quartz (silicon(IV) oxide) [P3221, no. 154], C_Si–Sn_Si center, charge 0, C1 symmetry, local vibrational mode: the 3rd highest of 5, in a phonon gap by r2SCAN (remark: its lab check passed, but had no case like this; the structure may be metastable in r2SCAN) → harmonic vibrational frequency 984 cm⁻¹, harmonic LVM frequency (defect carbon as ¹³C instead of ¹²C) 965 cm⁻¹, harmonic vibrational frequency with ¹⁸O substituted for ¹⁶O at an O site 1.41 Å from the defect C atom 976 cm⁻¹
hydrogen-covered 2×1 silicon (001) surface, band of the Si-H stretch of SiH bonded to B and two Si (one mode per cell) at the reacting site after the step BH3(g) + H* → BH2* + H2(g) (at a surface Si atom), slab model with a cell area of 2.4 nm² by rev-vdW-DF2 (remark: the product may have lower forms) → harmonic frequency 2036 cm⁻¹